Q: What does HSE06 give for a complex of aluminum-site zirconium and aluminum-site zirconium in corundum (Al2O3) (charge +1, spin 1/2, about D3 symmetry, nucleus: Al with 6 O at 1.81 to 2.00 Å, 2.93 Å from the atom with the most spin, mean of 6 alike)?
A: The ²⁷Al quadrupolar coupling constant is 2.56 MHz, the asymmetry of the EFG tensor is 0.68, the local spin population from Voronoi analysis is 0.001 electrons and the integrated d spin density inside the atomic PAW sphere is 0.001 electrons.

Task: estimate the PBEsol on HSE06 geometries result for Be on Al's site in wurtzite AlN (P63mc) (charge 0, spin 1/2, about C3v symmetry, nucleus: Al with 4 N at 1.89 to 1.91 Å, 4.97 Å from the atom with the most spin, mean of 3 alike).
Answer: ²⁷Al quadrupolar coupling constant 1.55 MHz and local spin population from Voronoi analysis 0.003 electrons